Calculated properties

compound	symmetry	functional	magnetic moment per atom [μB per atom]
In5Mn4Ni	P4/mmm, #123	LDA	1.28